Cu4TiSc (space group P4/mmm, #123) was studied in PET-OMat-S (machine-learned potential), where its formation energy equals -0.18 eV per atom.

Hf3Te2 (space group I4/mmm, #139) was studied in vdW-DF2, where its density of states within about 0.2 eV of the Fermi level equals 0.645 states/eV per atom.

Within HISS, Pd2NpGe2 (space group I4/mmm, #139) (remark: doubtful: it relaxed to a cell whose proportions differ from the given one's by over 8%) is found to have a volume of 18.8 Å³ per atom.

Within PBEsol, PdCo3 (space group P63/mmc, #194) (alternating spin-up and spin-down (0001) planes) is found to have a magnetic moment of 0.00 μB per atom.

Within PBEsol, V2Mn (space group P-3m1) is found to have a density of states within about 0.2 eV of the Fermi level of 0.674 states/eV per atom.

rock-salt gallium nitride (biaxially strained by -1.5% in the (110) plane) was studied in PBEsol, where its energy relative to the unstrained cell equals 7.324 meV/atom and its mean in-plane stress, positive in tension equals -8.495 GPa.

MoP2 (space group Cmc21) (+0.8% biaxial strain in the (001) plane) was studied in r2SCAN, where its density of states within about 0.2 eV of the Fermi level equals 0.166 states/eV per atom, its energy relative to the unstrained cell equals 2.267 meV/atom and its mean in-plane stress, positive in tension equals 2.986 GPa.

Al2In2BP5 (space group Cm, #8) (biaxially strained by +1.2% in the (010) plane) was studied in PET-MAD-S 1.6 (machine-learned potential), where its energy relative to the unstrained cell equals 3.331 meV/atom and its mean in-plane stress, positive in tension equals 2.161 GPa.

silver chromium thiophosphate (AgCrP2S6) (space group P2/c, #13) was studied in HSE06 (remark: not the ground state), where its magnetic moment equals 0.30 μB per atom.

Cs2CoSeSF (space group Cm) (+2% uniaxial strain along [11-20]) was studied in HSE06, where its longest distance from Co to its first shell of neighbours equals 2.475 Å and its mean transverse strain equals -0.458 %.

CdRh6Ir (space group P4/mmm, #123) (lattice fixed to that of IrRh6Zn) was studied in HSE06, where its elastic constant C44 equals 191.4 GPa, its Poisson's ratio (Hill average) equals 0.281, its longitudinal speed of sound in a polycrystal equals 6.175 km/s, its transverse speed of sound in a polycrystal equals 3.408 km/s and its elastic Debye temperature equals 473.9 K.

Within r2SCAN, SnTiS2Se2 (space group C2/m, #12) (biaxially strained by +0.8% in the (100) plane) is found to have a density of states within about 0.2 eV of the Fermi level of 0.192 states/eV per atom.

phosphorus trifluoride (PF3) (space group P63, #173) was studied in DD-r2SCANH, where its calculated band gap equals 10.76 eV.

Within AM05, TiIn2RbCl6 (space group R3, #146) is found to have a magnetic moment of 0.10 μB per atom.

Within PBEsol, GaMg5Mn2 (space group Pbam, #55) is found to have a magnetic moment of 0.80 μB per atom.

dicobalt boride (Co2B) (space group I4/mcm, #140) (biaxially strained by +2.4% in the (001) plane) was studied in PBEsol+DMFT, where its calculated band gap equals 0.00 eV. Experimentally, unstrained Co2B (I4/mcm) has a band gap of 0 eV (a metal, no gap).

Within PET-OMat-S (machine-learned potential), Ni3AuSn2 (space group P6/mmm) (remark: without LO-TO splitting) is found to have a highest zone-center phonon of 253 cm⁻¹.

Within rVV10, C3H3BrO2 (space group Cmc21, #36) (3 GPa) (remark: doubtful) is found to have an electron effective mass of 2.34 electron masses.

B1 gallium phosphide was studied in PBEsol, where its density of states within about 0.2 eV of the Fermi level equals 0.525 states/eV per atom, its mean Fermi velocity equals 8.376 10⁵ m/s, its shear modulus (Hill average) equals 32.31 GPa, its Young's modulus (Hill average) equals 87.56 GPa, its elastic constant C11 equals 189.0 GPa and its elastic constant C12 equals 56.39 GPa. Experiment gives GaP (F-43m) a shear modulus of 56.5 GPa. Experiment gives GaP (zincblende, F-43m) a Young's modulus of 142.9 GPa (isotropic polycrystal average).

CuIr (space group Pm-3m, #221) was studied in r2SCAN, where its magnetic moment equals 0.48 μB per atom.

Within MS2, alpha-quartz germanium dioxide (space group P3121, #152) is found to have an electron effective mass of 0.40 electron masses.

Within r2SCAN+D3(BJ), selenium (Se) (space group Cmcm, #63) is found to have an onset of strong absorption (10 per μm) of 1.462 eV, a reflectance at 589 nm of 41.22 %, a refractive index at 589 nm of 4.143, an extinction coefficient at 589 nm of 1.320, a refractive index at 193 nm of 1.988 and an extinction coefficient at 193 nm of 0.595. In experiments on Se (amorphous, glassy), the refractive index is 2.88 (at 398.1 nm).

Within AK13, C8H9NSe (space group P-1, #2) (1.5 GPa) is found to have a calculated smallest direct gap of 2.411 eV.

Within r2SCAN, Ga2ZnCu2S5 (space group Cm, #8) is found to have a shortest distance from Ga to its first shell of neighbours of 2.255 Å and a longest distance from Ga to its first shell of neighbours of 2.331 Å.

Within PBEsol, Sn2IrLa (space group Cmcm, #63) is found to have a volume of 24.5 Å³ per atom.

Within PBEsol, Ga3Fe2Mn (space group Cmmm, #65) is found to have a volume of 12.6 Å³ per atom.

Within r2SCAN, Cu2CdSiSe2Te2 (space group Fmm2) is found to have a shear modulus (Hill average) of 24.38 GPa, a Young's modulus (Hill average) of 64.30 GPa, a Poisson's ratio (Hill average) of 0.319, a longitudinal speed of sound in a polycrystal of 4.039 km/s and a transverse speed of sound in a polycrystal of 2.083 km/s.

Heusler InAg2Ce was studied in OFR2, where its calculated band gap equals 0.00 eV.

Within HISS, Sn3Np (space group P4/mmm, #123) is found to have a magnetic moment of 0.00 μB per atom.

Within LDA, LiH3O2 (space group C2/m, #12) is found to have a calculated smallest direct gap of 5.035 eV.

Within HSEsol, SnTeSe (space group P-3m1, #164) is found to have a calculated band gap of 0.00 eV.

In3ZnCo8Mn4 (space group Pm-3m, #221) (biaxially strained by -0.5% in the (110) plane) was studied in PBEsol+DMFT, where its largest lasting moment of a d shell in the paramagnet equals 3.530 μB and its largest instantaneous moment of a d shell equals 3.684 μB.